Relaxed structures from a DFT study of these cases:
- (cyclopentadienyl)tris(dimethylamido)hafnium adsorbed on a full inhibitor layer of benzotriazole (bound by benzotriazole + OH* → C6H4N3* + H2O; 4.2 per nm²) on amorphous HfO2 with 6.7 OH per nm²
- the reaction [C6H4N3]* + HfCp(NMe2)3 → NMe2* + [C6H4N3]Hf(C5H5)(NMe2)2* (HfCp(NMe2)3 = (cyclopentadienyl)tris(dimethylamido)hafnium) at a full inhibitor layer of benzotriazole (bound by benzotriazole + OH* → C6H4N3* + H2O; 4.2 per nm²) on amorphous HfO2 with 6.7 OH per nm²
- the reaction O-H* + HfCp(NMe2)3 → O-Hf(C5H5)(NMe2)2* + HNMe2 (HfCp(NMe2)3 = (cyclopentadienyl)tris(dimethylamido)hafnium) at a full inhibitor layer of benzotriazole (bound by benzotriazole + OH* → C6H4N3* + H2O; 4.2 per nm²) on amorphous HfO2 with 6.7 OH per nm²
- (cyclopentadienyl)tris(dimethylamido)hafnium adsorbed on a full inhibitor layer of benzotriazole (bound by benzotriazole + OH* → C6H4N3* + H2O; 4.2 per nm²), less one molecule per cell, on amorphous HfO2 with 6.7 OH per nm²
- the reaction [C6H4N3]* + HfCp(NMe2)3 → NMe2* + [C6H4N3]Hf(C5H5)(NMe2)2* (HfCp(NMe2)3 = (cyclopentadienyl)tris(dimethylamido)hafnium) at a full inhibitor layer of benzotriazole (bound by benzotriazole + OH* → C6H4N3* + H2O; 4.2 per nm²), less one molecule per cell, on amorphous HfO2 with 6.7 OH per nm²
- the reaction O-H* + HfCp(NMe2)3 → O-Hf(C5H5)(NMe2)2* + HNMe2 (HfCp(NMe2)3 = (cyclopentadienyl)tris(dimethylamido)hafnium) at a full inhibitor layer of benzotriazole (bound by benzotriazole + OH* → C6H4N3* + H2O; 4.2 per nm²), less one molecule per cell, on amorphous HfO2 with 6.7 OH per nm²

They can include metastable forms and reference structures, such as a clean host or a free molecule. Learned potentials proposed many of the starting structures, and made any amorphous part.

A slab (C35H49Hf29N15O59), relaxed in r2SCAN+rVV10 with the first 49 atoms held:
187
Lattice="11.0452 0 0 -0.3012 10.8186 0 0 0 35" pbc="T T F"
H 3.936 6.808 6
O 4.147 7.473 6.655
H 0.503 1.544 7.021
H 2.618 3.776 7.005
O 1.034 0.885 7.479
O 1.971 3.436 7.627
H 6.892 8.544 7.691
O 1.544 9.102 7.87
O 9.528 8.735 8.066
Hf 3.057 7.979 8.209
H 4.377 10.627 8.22
O 2.018 6.307 8.3
O 4.565 9.685 8.311
O 6.901 8.257 8.61
Hf -0.088 9.996 8.559
O 10.165 4.413 8.75
Hf 2.333 1.742 8.914
O 4.261 1.958 8.916
Hf 1.026 4.792 8.981
H 6.879 6.044 8.958
O 9.872 0.572 9.287
O 6.962 5.309 9.578
O 7.571 2.533 9.751
Hf 8.725 8.243 9.782
O 1.72 0.124 9.932
Hf 5.617 9.168 10.042
O 1.548 3.061 10.13
Hf 8.717 4.309 10.109
O 3.958 7.954 10.117
Hf 5.618 2.347 10.356
O 9.403 6.454 10.389
O 10.53 9.066 10.431
O 5.564 0.263 10.567
Hf 8.797 1.012 10.78
O 7.66 9.826 10.836
O 0.983 5.385 10.872
O 5.046 4.194 10.951
O 6.887 7.56 10.973
O 9.74 2.813 11.216
Hf 6.206 5.764 11.69
O 1.466 8.172 11.661
Hf 0.733 10.249 11.7
Hf -0.152 6.857 11.828
Hf 0.517 3.438 11.92
O 7.726 4.499 11.956
O 4.279 2.079 12.061
O 6.846 1.814 12.203
Hf 3.387 7.977 12.179
O 5.192 9.052 12.168
O 9.942 0.183 12.261
O 1.009 1.46 12.343
O 4.159 6.137 12.357
O 2.809 10.2 12.56
Hf 5.153 0.323 12.669
O 10.322 5.065 12.657
Hf 7.367 8.712 12.75
Hf 4.05 3.962 12.796
O 9.366 8.093 12.808
O 2.094 4.033 13.186
O 6.72 6.893 13.419
O 6.665 10.454 13.549
Hf 7.448 3.2 13.559
O 5.812 4.398 13.597
O 0.402 9.888 13.694
Hf 10.748 1.046 13.968
O 0.396 6.923 13.982
O -0.01 3.113 14.083
O 2.972 8.153 14.242
O 8.851 1.78 14.284
O 4.361 0.3 14.619
O 3.861 3.019 14.728
O 8.304 4.771 14.69
Hf 10.354 5.119 14.675
Hf 2.232 10.084 14.653
Hf 10.128 8.578 14.765
O 6.504 1.958 14.944
O 7.859 8.657 14.93
O 1.601 1.122 15.088
Hf 1.849 3.176 15.133
Hf 7.873 0.235 15.171
Hf 7.51 6.559 15.201
O 9.549 10.51 15.331
Hf 1.92 6.976 15.544
O 1.152 5.055 15.582
O 9.48 6.794 15.65
O 3.692 5.988 15.85
O 0.882 8.7 15.857
Hf 4.846 1.76 15.962
N 10.096 3.7 16.575
O 6.54 0.289 16.743
N 0.096 2.871 16.765
O 6.285 6.121 16.763
N 3.092 9.989 16.803
O 3.177 3.152 17.034
H 6.687 3.471 17.09
O 5.726 3.338 17.174
N 9.021 3.34 17.239
Hf 4.438 5.007 17.258
N 3.883 0.259 17.424
N 3.147 8.907 17.522
H 6.168 10.489 17.476
C 10.703 1.895 17.6
H 6.672 6.338 17.686
H 1.275 0.456 17.798
H 2.681 2.916 17.833
N 1.692 6.394 17.81
C 9.361 2.206 17.914
C 0.267 0.728 18.081
N 0.493 6.321 18.298
N 2.553 5.501 18.376
C 3.697 9.27 18.718
C 3.978 10.654 18.654
C 8.605 1.386 18.764
C 10.242 10.728 18.878
H 7.584 1.638 19.02
C 9.213 0.239 19.231
C 0.503 5.309 19.212
N 5.379 5.65 19.236
N 6.531 6.33 19.248
H 10.662 9.795 19.234
C 1.814 4.791 19.275
H 5.153 1.562 19.647
C 4.918 0.505 19.706
H 9.495 5.13 19.871
H 3.748 7.473 19.933
C 3.997 8.524 19.865
H 8.357 10.386 19.879
C 10.503 4.746 19.952
C 2.12 3.695 20.093
H 3.132 3.32 20.191
N 4.956 5.282 20.433
C 6.89 6.42 20.542
H 8.772 7.507 20.572
C 10.81 3.657 20.74
C 1.075 3.14 20.807
C 4.945 10.565 20.812
C 4.626 9.19 20.898
H 1.265 9.234 20.982
C 8.004 7.013 21.157
H 10.029 3.168 21.31
C 5.892 5.752 21.296
H 1.26 2.276 21.434
H 1.374 6.294 21.544
H 5.753 0.217 21.646
H 4.883 8.65 21.803
C 0.947 9.866 21.799
H 2.625 7.411 22.123
H 9.849 9.309 22.069
H 3.099 0.172 22.287
C 1.963 6.592 22.422
C 10.698 9.902 22.378
C 8.085 6.901 22.526
C 1.756 10.797 22.488
H 2.607 5.738 22.683
C 5.986 5.66 22.694
H 8.944 7.313 23.044
H 10.73 5.461 23.242
H 5.224 5.156 23.275
C 7.088 6.238 23.285
C 11.013 0.038 23.42
C 1.267 0.588 23.493
N 1.126 6.984 23.541
C 0.339 5.873 24.025
H 10.182 0.292 24.061
Hf 1.204 8.926 24.135
H 1.594 1.34 24.196
H 4.869 10.211 24.238
H 0.985 5.048 24.365
H 7.206 6.186 24.361
H 4.811 7.812 24.476
H 3.741 0.359 24.652
N 3.148 9.094 24.76
H 10.764 6.185 24.868
H 9.304 8.785 24.885
C 3.984 10.267 24.895
H 3.315 7.007 24.994
C 3.917 7.91 25.111
N 0.125 8.814 25.861
C 9.725 8.792 25.894
H 4.361 10.371 25.924
H 4.267 7.957 26.154
H 9.35 7.894 26.41
H 9.31 9.665 26.422
C 0.671 8.798 27.203
H 1.761 8.815 27.172
H 0.356 7.897 27.751
H 0.332 9.666 27.789

A slab (C35H49Hf29N15O59), relaxed in r2SCAN+rVV10 with the first 49 atoms held:
187
Lattice="11.0452 0 0 -0.3012 10.8186 0 0 0 35" pbc="T T F"
H 3.936 6.808 6
O 4.147 7.473 6.655
H 0.503 1.544 7.021
H 2.618 3.776 7.005
O 1.034 0.885 7.479
O 1.971 3.436 7.627
H 6.892 8.544 7.691
O 1.544 9.102 7.87
O 9.528 8.735 8.066
Hf 3.057 7.979 8.209
H 4.377 10.627 8.22
O 2.018 6.307 8.3
O 4.565 9.685 8.311
O 6.901 8.257 8.61
Hf -0.088 9.996 8.559
O 10.165 4.413 8.75
Hf 2.333 1.742 8.914
O 4.261 1.958 8.916
Hf 1.026 4.792 8.981
H 6.879 6.044 8.958
O 9.872 0.572 9.287
O 6.962 5.309 9.578
O 7.571 2.533 9.751
Hf 8.725 8.243 9.782
O 1.72 0.124 9.932
Hf 5.617 9.168 10.042
O 1.548 3.061 10.13
Hf 8.717 4.309 10.109
O 3.958 7.954 10.117
Hf 5.618 2.347 10.356
O 9.403 6.454 10.389
O 10.53 9.066 10.431
O 5.564 0.263 10.567
Hf 8.797 1.012 10.78
O 7.66 9.826 10.836
O 0.983 5.385 10.872
O 5.046 4.194 10.951
O 6.887 7.56 10.973
O 9.74 2.813 11.216
Hf 6.206 5.764 11.69
O 1.466 8.172 11.661
Hf 0.733 10.249 11.7
Hf -0.152 6.857 11.828
Hf 0.517 3.438 11.92
O 7.726 4.499 11.956
O 4.279 2.079 12.061
O 6.846 1.814 12.203
Hf 3.387 7.977 12.179
O 5.192 9.052 12.168
O 9.943 0.185 12.259
O 1.01 1.461 12.343
O 4.161 6.137 12.357
O 2.807 10.198 12.556
Hf 5.16 0.325 12.667
O 10.322 5.066 12.658
Hf 4.051 3.961 12.798
O 9.364 8.094 12.807
Hf 7.367 8.708 12.753
O 2.096 4.033 13.184
O 6.722 6.889 13.424
O 6.67 10.453 13.549
Hf 7.448 3.202 13.561
O 5.813 4.398 13.599
O 0.398 9.888 13.692
Hf 10.747 1.047 13.966
O 0.394 6.926 13.985
O -0.01 3.115 14.08
O 2.973 8.152 14.24
O 8.849 1.782 14.285
O 4.359 0.298 14.611
Hf 2.23 10.085 14.642
O 3.863 3.02 14.732
O 8.302 4.775 14.691
Hf 10.355 5.125 14.675
Hf 10.128 8.576 14.767
O 6.5 1.954 14.941
O 7.854 8.654 14.936
O 1.603 1.123 15.083
Hf 1.848 3.177 15.129
Hf 7.872 0.237 15.172
Hf 7.506 6.558 15.214
O 9.546 10.509 15.327
O 1.157 5.062 15.58
Hf 1.931 6.983 15.555
O 9.475 6.794 15.654
O 3.702 5.988 15.857
O 0.878 8.702 15.854
Hf 4.842 1.745 15.963
N 10.094 3.704 16.569
O 6.527 0.282 16.738
N 0.099 2.881 16.753
O 6.293 6.107 16.795
N 3.1 9.965 16.776
O 3.175 3.122 17.033
H 6.69 3.452 17.084
O 5.728 3.319 17.167
N 9.019 3.325 17.223
Hf 4.43 4.976 17.255
N 3.878 0.221 17.427
N 3.163 8.862 17.46
H 6.152 10.477 17.467
C 10.712 1.893 17.574
H 6.677 6.297 17.713
H 1.303 0.477 17.764
H 2.675 2.882 17.828
N 1.696 6.394 17.817
C 9.365 2.186 17.886
C 0.29 0.731 18.046
N 0.495 6.349 18.305
N 2.529 5.463 18.36
C 3.967 10.584 18.649
C 8.619 1.35 18.73
C 3.704 9.194 18.67
C 10.276 10.715 18.835
H 7.595 1.59 18.991
C 9.242 0.208 19.189
C 1.768 4.754 19.24
C 0.474 5.316 19.193
N 5.349 5.553 19.244
H 10.709 9.789 19.189
N 6.492 6.239 19.337
C 4.875 0.414 19.733
H 5.089 1.477 19.712
H 9.46 5.187 19.846
H 3.765 7.366 19.837
C 4.008 8.419 19.796
H 8.401 10.345 19.837
C 10.455 4.767 19.916
C 2.036 3.623 20.024
H 3.034 3.212 20.112
N 4.876 5.118 20.4
C 0.97 3.078 20.714
C 10.723 3.641 20.666
C 6.788 6.266 20.653
H 8.631 7.402 20.838
C 4.898 10.448 20.822
C 4.614 9.063 20.856
H -0.157 8.112 21.021
H 9.923 3.158 21.214
H 1.121 2.181 21.301
C 5.766 5.549 21.327
H 2.111 9.512 21.276
C 7.854 6.851 21.355
H 1.411 5.893 21.634
C -0.029 8.997 21.629
H 5.677 0.084 21.682
H 4.869 8.498 21.745
C 1.173 9.73 21.765
H 2.52 7.171 22.163
C 10.039 9.614 22.442
C 1.938 6.306 22.502
H 9.014 9.294 22.554
C 5.793 5.392 22.722
C 7.868 6.68 22.722
C 0.935 10.804 22.658
H 2.662 5.547 22.834
H 1.972 0.706 22.984
C 10.636 10.734 23.076
H 5.015 4.842 23.238
H 10.709 5.093 23.217
H 8.682 7.096 23.306
C 6.849 5.962 23.395
N 1.027 6.673 23.569
H 10.453 0.582 23.774
C 0.265 5.532 24.028
Hf 0.795 8.644 23.983
H 4.616 8.868 24.296
H 0.928 4.737 24.404
H 3.669 7.369 24.381
H 6.911 5.863 24.473
H 10.635 5.822 24.834
H 8.734 9.603 24.799
C 3.819 8.343 24.851
N 2.588 9.098 24.876
H 3.804 0.198 24.958
N 10.463 8.632 25.491
C 2.779 10.387 25.504
H 2.137 0.12 25.561
C 9.121 9.121 25.696
H 4.208 8.168 25.867
H 8.431 8.304 25.961
H 9.076 9.85 26.52
H 3.156 10.282 26.533
H 0.927 7.62 26.567
C -0.088 8 26.707
H 10.32 7.153 27.004
H -0.067 8.707 27.55

A slab (C35H49Hf29N15O59), relaxed in r2SCAN+rVV10 with the first 49 atoms held:
187
Lattice="11.0452 0 0 -0.3012 10.8186 0 0 0 35" pbc="T T F"
H 3.936 6.808 6
O 4.147 7.473 6.655
H 0.503 1.544 7.021
H 2.618 3.776 7.005
O 1.034 0.885 7.479
O 1.971 3.436 7.627
H 6.892 8.544 7.691
O 1.544 9.102 7.87
O 9.528 8.735 8.066
Hf 3.057 7.979 8.209
H 4.377 10.627 8.22
O 2.018 6.307 8.3
O 4.565 9.685 8.311
O 6.901 8.257 8.61
Hf -0.088 9.996 8.559
O 10.165 4.413 8.75
Hf 2.333 1.742 8.914
O 4.261 1.958 8.916
Hf 1.026 4.792 8.981
H 6.879 6.044 8.958
O 9.872 0.572 9.287
O 6.962 5.309 9.578
O 7.571 2.533 9.751
Hf 8.725 8.243 9.782
O 1.72 0.124 9.932
Hf 5.617 9.168 10.042
O 1.548 3.061 10.13
Hf 8.717 4.309 10.109
O 3.958 7.954 10.117
Hf 5.618 2.347 10.356
O 9.403 6.454 10.389
O 10.53 9.066 10.431
O 5.564 0.263 10.567
Hf 8.797 1.012 10.78
O 7.66 9.826 10.836
O 0.983 5.385 10.872
O 5.046 4.194 10.951
O 6.887 7.56 10.973
O 9.74 2.813 11.216
Hf 6.206 5.764 11.69
O 1.466 8.172 11.661
Hf 0.733 10.249 11.7
Hf -0.152 6.857 11.828
Hf 0.517 3.438 11.92
O 7.726 4.499 11.956
O 4.279 2.079 12.061
O 6.846 1.814 12.203
Hf 3.387 7.977 12.179
O 5.192 9.052 12.168
O 9.942 0.184 12.26
O 1.009 1.461 12.343
O 4.16 6.137 12.357
O 2.809 10.2 12.558
Hf 5.154 0.323 12.669
O 10.321 5.064 12.658
Hf 4.05 3.961 12.797
O 9.364 8.094 12.806
Hf 7.367 8.711 12.751
O 2.095 4.03 13.184
O 6.721 6.891 13.419
Hf 7.448 3.2 13.56
O 5.812 4.397 13.598
O 6.666 10.454 13.55
O 0.401 9.889 13.692
Hf 10.747 1.046 13.968
O 0.394 6.924 13.979
O -0.011 3.112 14.084
O 2.977 8.155 14.24
O 8.85 1.779 14.283
O 4.362 0.304 14.617
Hf 2.232 10.087 14.649
O 3.86 3.021 14.734
O 8.3 4.768 14.697
Hf 10.352 5.119 14.675
Hf 10.128 8.577 14.765
O 6.506 1.959 14.947
O 7.856 8.657 14.933
O 1.601 1.122 15.088
Hf 1.848 3.176 15.133
Hf 7.873 0.236 15.173
Hf 7.506 6.558 15.205
O 9.549 10.51 15.334
Hf 1.923 6.978 15.539
O 1.152 5.056 15.574
O 9.477 6.794 15.647
O 0.882 8.702 15.85
O 3.693 5.986 15.857
Hf 4.848 1.761 15.964
N 10.1 3.689 16.579
O 6.548 0.296 16.754
N 0.109 2.873 16.77
O 6.279 6.13 16.769
N 3.091 9.988 16.79
O 3.167 3.157 17.045
H 6.68 3.478 17.091
O 5.718 3.345 17.172
N 9.032 3.32 17.249
Hf 4.423 5.005 17.273
N 3.884 0.251 17.419
N 3.138 8.9 17.501
H 6.168 10.49 17.48
C 10.733 1.899 17.615
H 6.644 6.388 17.684
H 1.327 0.487 17.819
H 2.665 2.927 17.841
N 1.688 6.403 17.784
C 9.387 2.195 17.931
C 0.315 0.745 18.104
N 0.475 6.353 18.239
N 2.525 5.512 18.386
C 3.681 9.253 18.704
C 3.968 10.637 18.651
C 8.646 1.369 18.787
C 10.306 10.74 18.911
H 7.621 1.606 19.043
C 0.45 5.364 19.173
N 5.374 5.647 19.235
C 9.272 0.234 19.26
C 1.755 4.835 19.288
N 6.477 6.401 19.271
H 10.741 9.813 19.27
C 4.899 0.48 19.713
H 5.133 1.538 19.666
H 9.426 5.249 19.786
C 3.972 8.498 19.847
C 10.426 4.855 19.913
H 3.721 7.448 19.907
H 8.423 10.376 19.909
C 2.03 3.791 20.181
H 3.035 3.411 20.325
N 4.998 5.175 20.41
C 6.85 6.435 20.566
H 8.641 7.663 20.648
C 10.703 3.82 20.78
C 4.914 10.529 20.815
C 0.964 3.305 20.915
C 4.593 9.155 20.887
H 1.031 8.493 20.986
H 1.99 10.524 21.023
H 1.7 6.865 21.133
C 7.925 7.07 21.206
C 5.915 5.65 21.289
H 9.907 3.381 21.368
H -0.012 7.126 21.438
H 1.132 2.498 21.614
C 0.984 7.575 21.571
H 5.718 0.172 21.658
H 4.845 8.604 21.785
C 1.885 0.1 21.942
H 10.495 10.277 21.878
C 0.245 10.796 22.392
C 8.041 6.876 22.564
C 6.049 5.464 22.674
C 2.601 0.849 22.904
H 3.646 1.111 22.852
N 1.275 7.809 22.968
H 8.869 7.33 23.098
H 5.34 4.859 23.228
H 1.983 5.837 23.282
C 7.116 6.081 23.287
C 0.438 0.641 23.634
H 0.254 6.048 23.568
C 1.234 6.538 23.681
H 3.93 7.39 23.879
H 5.377 8.408 23.912
C 1.711 1.179 23.953
Hf 1.67 9.489 24.054
H 10.596 0.715 24.244
H 7.258 5.966 24.355
C 4.452 8.157 24.454
N 3.616 9.323 24.648
H 1.425 6.678 24.747
H 5.225 10.703 24.689
H 1.95 1.742 24.843
H 9.91 8.961 24.78
C 4.364 10.38 25.296
H 4.761 7.712 25.414
H 4.039 0.437 25.481
C 10.309 8.883 25.796
N 0.698 9.07 25.805
H 10.029 7.889 26.179
H 4.763 10.051 26.268
H 9.786 9.628 26.418
C 1.234 8.958 27.142
H 2.32 9.064 27.127
H 0.995 7.98 27.59
H 0.823 9.725 27.818

A slab (C35H49Hf29N15O59), relaxed in r2SCAN+rVV10 with the first 49 atoms held:
187
Lattice="11.0452 0 0 -0.3012 10.8186 0 0 0 35" pbc="T T F"
H 3.936 6.808 6
O 4.147 7.473 6.655
H 0.503 1.544 7.021
H 2.618 3.776 7.005
O 1.034 0.885 7.479
O 1.971 3.436 7.627
H 6.892 8.544 7.691
O 1.544 9.102 7.869
O 9.528 8.735 8.066
Hf 3.057 7.979 8.209
H 4.377 10.627 8.22
O 2.018 6.307 8.3
O 4.565 9.685 8.311
O 6.901 8.257 8.61
Hf -0.088 9.996 8.559
O 10.165 4.413 8.75
Hf 2.333 1.742 8.914
O 4.261 1.958 8.916
Hf 1.026 4.792 8.981
H 6.879 6.044 8.958
O 9.872 0.572 9.287
O 6.962 5.309 9.578
O 7.571 2.533 9.751
Hf 8.725 8.243 9.782
O 1.72 0.124 9.932
Hf 5.617 9.168 10.042
O 1.548 3.061 10.13
Hf 8.717 4.309 10.109
O 3.958 7.954 10.117
Hf 5.618 2.347 10.356
O 9.403 6.454 10.389
O 10.53 9.066 10.431
O 5.564 0.263 10.567
Hf 8.797 1.012 10.78
O 7.66 9.826 10.836
O 0.983 5.385 10.872
O 5.046 4.194 10.951
O 6.887 7.56 10.973
O 9.74 2.813 11.216
Hf 6.206 5.764 11.69
O 1.466 8.172 11.661
Hf 0.733 10.249 11.7
Hf -0.152 6.857 11.828
Hf 0.517 3.438 11.92
O 7.726 4.499 11.956
O 4.279 2.079 12.061
O 6.846 1.814 12.203
Hf 3.387 7.977 12.179
O 5.192 9.052 12.168
O 9.961 0.158 12.243
O 1.014 1.457 12.342
O 4.149 6.116 12.374
O 10.318 5.05 12.602
O 2.82 10.208 12.574
Hf 5.119 0.292 12.664
Hf 4.066 3.95 12.783
O 9.354 8.106 12.783
Hf 7.343 8.7 12.783
O 2.113 3.948 13.175
O 6.704 6.888 13.487
Hf 7.485 3.207 13.56
O 5.796 4.318 13.59
O 6.619 10.459 13.577
O 0.429 9.884 13.702
Hf 10.739 1.03 13.948
O 0.368 6.953 13.917
O -0.055 3.118 14.05
O 8.85 1.736 14.246
O 3.021 8.175 14.233
O 8.333 4.843 14.581
Hf 10.361 5.206 14.601
O 4.35 0.292 14.674
Hf 10.136 8.559 14.714
Hf 2.202 10.065 14.734
O 7.895 8.718 14.898
O 3.763 3.053 15.004
O 1.533 1.126 15.095
O 6.605 2.044 15.071
Hf 1.753 3.156 15.071
Hf 7.92 0.185 15.178
Hf 7.478 6.55 15.331
O 9.603 10.506 15.342
O 1.255 5.082 15.442
O 9.472 6.813 15.623
Hf 2.063 6.946 15.586
O 0.97 8.639 15.84
Hf 4.946 1.72 15.967
O 3.847 6.509 16.357
N 10.07 3.955 16.46
O 6.399 5.106 16.459
H 7.132 4.494 16.708
O 6.676 0.294 16.808
N -0.047 3.068 16.846
N 8.943 3.882 17.126
N 2.655 10.42 17.063
H 9.714 8.818 17.182
H 6.189 10.375 17.398
N 4.045 0.301 17.451
N 7.12 7.468 17.526
O 4.741 3.142 17.575
Hf 4.671 5.295 17.709
N 1.624 6.218 17.712
C 10.417 2.376 17.869
C 9.117 2.9 18.036
N 1.877 10.119 18.066
N 2.407 5.205 18.176
C 9.304 8.602 18.152
N 0.49 6.325 18.328
N 6.154 6.978 18.326
C 8.046 8.031 18.36
H 4.679 2.844 18.493
H 0.837 1.008 18.649
C 10.886 1.4 18.743
C 3.977 0.409 18.801
C 8.246 2.455 19.03
H 7.269 2.907 19.135
H 3.704 7.449 19.053
H 0.035 9.22 19.071
C 1.689 4.633 19.182
C 2.458 10.642 19.181
C 0.481 5.357 19.284
C 10.082 8.847 19.254
H 5.875 1.243 19.467
O 4.786 5.082 19.648
N 6.387 7.202 19.603
H 2.106 7.99 19.583
C 4.883 0.907 19.749
C 7.578 7.842 19.68
C 10.039 1.004 19.754
C 8.729 1.505 19.896
C 3.128 7.792 19.91
H 2.886 3.012 20
C 1.966 3.58 20.059
C 10.574 5.068 20.262
H 9.663 5.645 20.335
H 3.573 8.715 20.264
H 7.625 5.072 20.379
H 10.387 0.296 20.49
C 2.04 10.658 20.519
C 9.624 8.615 20.565
H 8.124 1.167 20.73
H 2.739 5.957 20.655
C 8.357 8.146 20.805
H 1.091 10.233 20.818
H 6.183 2.903 20.949
C 1.01 3.302 21.016
N 3.165 6.816 20.998
C 4.477 0.87 21.066
C 10.854 4.032 21.126
H 5.295 9.066 21.061
C 3.207 0.378 21.442
C 7.396 4.721 21.378
H 10.281 8.816 21.405
Hf 5.271 5.848 21.492
H 1.182 2.482 21.702
C 6.736 3.487 21.666
H 5.151 1.215 21.839
H 1.36 7.619 21.768
H 7.974 7.955 21.796
H 3.915 3.191 21.942
H 10.132 3.77 21.89
C 2.344 7.289 22.122
C 5.56 8.981 22.114
H 6.478 9.577 22.26
H 2.933 0.399 22.49
N 5.737 7.609 22.512
C 8.031 5.139 22.583
H 2.848 8.123 22.612
H 8.639 6.024 22.703
H 4.776 9.483 22.704
H 2.217 6.48 22.835
C 3.789 3.586 22.948
C 6.984 3.161 23.002
N 4.254 4.948 23.032
H 2.722 3.513 23.207
H 6.6 2.3 23.533
H 4.348 2.929 23.636
C 7.769 4.185 23.569
C 6.318 7.588 23.844
H 7.309 8.077 23.854
H 6.453 6.572 24.21
C 4.002 5.449 24.367
H 4.155 6.524 24.426
H 8.089 4.239 24.601
H 5.695 8.14 24.566
H 2.967 5.237 24.678
H 4.661 4.965 25.106

A slab (C33H42Hf29N14O59), relaxed in r2SCAN+rVV10 with the first 49 atoms held:
177
Lattice="11.0452 0 0 -0.3012 10.8186 0 0 0 35" pbc="T T F"
H 3.936 6.808 6
O 4.147 7.473 6.655
H 0.503 1.544 7.021
H 2.618 3.776 7.005
O 1.034 0.885 7.479
O 1.971 3.436 7.627
H 6.892 8.544 7.691
O 1.544 9.102 7.869
O 9.528 8.735 8.066
Hf 3.057 7.979 8.209
H 4.377 10.627 8.22
O 2.018 6.307 8.3
O 4.565 9.685 8.311
O 6.901 8.257 8.61
Hf -0.088 9.996 8.559
O 10.165 4.413 8.75
Hf 2.333 1.742 8.914
O 4.261 1.958 8.916
Hf 1.026 4.792 8.981
H 6.879 6.044 8.958
O 9.872 0.572 9.287
O 6.962 5.309 9.578
O 7.571 2.533 9.751
Hf 8.725 8.243 9.782
O 1.72 0.124 9.932
Hf 5.617 9.168 10.042
O 1.548 3.061 10.13
Hf 8.717 4.309 10.109
O 3.958 7.954 10.117
Hf 5.618 2.347 10.356
O 9.403 6.454 10.389
O 10.53 9.066 10.431
O 5.564 0.263 10.567
Hf 8.797 1.012 10.78
O 7.66 9.826 10.836
O 0.983 5.385 10.872
O 5.046 4.194 10.951
O 6.887 7.56 10.973
O 9.74 2.813 11.216
Hf 6.206 5.764 11.69
O 1.466 8.172 11.661
Hf 0.733 10.249 11.7
Hf -0.152 6.857 11.828
Hf 0.517 3.438 11.92
O 7.726 4.499 11.956
O 4.279 2.079 12.061
O 6.846 1.814 12.203
Hf 3.387 7.977 12.179
O 5.192 9.052 12.168
O 9.969 0.17 12.238
O 1.025 1.462 12.349
O 4.16 6.124 12.371
O 10.323 5.048 12.624
O 2.826 10.199 12.575
Hf 5.14 0.303 12.654
Hf 4.066 3.952 12.784
O 9.349 8.116 12.764
Hf 7.348 8.697 12.784
O 2.109 3.974 13.151
O 6.726 6.877 13.485
Hf 7.488 3.216 13.56
O 5.808 4.335 13.581
O 6.627 10.467 13.58
O 0.423 9.9 13.694
O 0.346 6.962 13.916
Hf 10.747 1.033 13.95
O -0.034 3.117 14.073
O 8.846 1.738 14.228
O 3.006 8.157 14.245
O 4.363 0.342 14.645
O 8.362 4.804 14.631
Hf 10.39 5.202 14.625
Hf 10.137 8.557 14.708
Hf 2.23 10.068 14.682
O 3.789 3.065 14.914
O 7.894 8.712 14.898
O 1.57 1.127 15.113
O 6.614 2.083 15.116
Hf 1.785 3.171 15.059
Hf 7.906 0.207 15.18
Hf 7.494 6.534 15.323
O 9.587 10.526 15.334
O 1.32 5.13 15.432
O 9.478 6.803 15.623
Hf 2.062 7 15.687
O 0.914 8.676 15.812
Hf 4.918 1.753 15.958
O 6.394 5.073 16.442
O 3.87 6.58 16.422
N 10.204 3.88 16.512
H 7.066 4.393 16.645
O 6.586 0.275 16.782
N 0.224 3.14 16.879
N 2.967 10.086 16.916
H 9.567 9.148 17.019
N 9.118 3.618 17.196
N 3.869 0.368 17.431
H 6.099 10.348 17.362
O 4.574 3.215 17.542
N 7.218 7.454 17.506
Hf 4.697 5.374 17.743
N 1.609 6.224 17.81
N 2.543 9.265 17.831
C 10.841 2.375 17.917
C 9.362 8.726 17.987
C 9.47 2.668 18.103
H 4.069 2.914 18.308
C 8.215 7.987 18.279
N 2.487 5.348 18.354
N 0.466 6.264 18.425
N 6.38 6.842 18.357
H 1.529 1.325 18.689
C 3.806 0.229 18.782
C 0.47 1.521 18.791
H 0.121 9.47 18.775
C 10.241 8.966 19.011
C 2.825 9.836 19.029
C 8.718 2.049 19.107
H 7.657 2.244 19.207
C 1.845 4.802 19.424
C 0.562 5.382 19.458
N 6.778 6.924 19.608
C 7.939 7.623 19.612
H 4.803 1.938 19.691
O 4.794 5.262 19.677
C 4.207 1.049 19.843
C 10.782 0.994 19.83
C 9.396 1.225 19.974
C 9.963 8.592 20.341
C 2.438 9.461 20.32
H 3.245 3.49 20.435
C 2.24 3.881 20.4
H 8.158 4.382 20.403
C 10.683 5.05 20.449
H 5.783 9.053 20.37
H 9.723 5.54 20.471
H 1.878 8.55 20.481
H 0.24 0.376 20.562
C 8.794 7.953 20.67
H 8.866 0.745 20.789
H 6.134 2.708 20.779
H 3.155 6.906 20.968
C 3.809 0.677 21.109
H 10.674 8.836 21.122
C 7.561 4.321 21.298
C 2.763 10.32 21.345
C 1.308 3.543 21.358
C 0.02 4.115 21.387
Hf 5.55 5.827 21.434
C 5.959 9.098 21.447
C 6.495 3.422 21.498
H 6.96 9.54 21.606
H 8.523 7.712 21.688
H 1.858 6.228 21.947
H 5.242 9.817 21.86
H 4.086 1.302 21.95
C 2.877 6.641 21.994
H 1.577 2.821 22.122
N 5.799 7.813 22.082
H 10.368 3.817 22.161
H 2.47 10.081 22.36
C 7.711 5.089 22.481
N 3.816 5.693 22.549
H 2.844 7.577 22.578
H 8.467 5.836 22.668
C 5.957 3.652 22.776
H 5.109 3.144 23.206
C 6.713 4.677 23.392
C 5.74 8.024 23.516
H 2.403 4.705 23.763
C 3.357 5.253 23.837
H 4.934 8.725 23.791
H 6.678 8.458 23.906
H 5.555 7.093 24.052
H 4.082 4.605 24.328
H 6.555 5.074 24.383
H 3.172 6.106 24.515
